DFT results

compound, space group, method, magnetic moment [Bohr magnetons per atom]
MoTc2Ga2Ge4, I4mm, DFT-PBEsol, 0.00